DFT results

crystal, space group, method, ρλ product along the least favorable axis [×10⁻¹⁶ Ω m²]
Ag6SnBi, P-6m2, r2SCAN meta-GGA, 15.7
Au₆Mg₅, Immm, r2SCAN meta-GGA, 15.8
Ge₆Pd₄Y₃, P2₁/m, r2SCAN meta-GGA, 46.3
NiPtTe₂, P3m1, r2SCAN+rVV10, 24.3
Al₄CoY, Cmcm, r2SCAN meta-GGA, 42.9
BiGa₃In₂, C2/m, r2SCAN meta-GGA, 32.1
LaScPd3, P21/c, r2SCAN meta-GGA, 43.7
AsLa₆S₂Te₃, C2/m, r2SCAN+rVV10, 57.5
AgBa₄, I4/m, r2SCAN meta-GGA, 78.3
Al₉Ca₂Ir₃, Cmcm, r2SCAN meta-GGA, 35.1
LaMgZn₁₁, C2/m, r2SCAN meta-GGA, 22.5
Fe2NbGa, P4/mmm, r2SCAN meta-GGA, 31.7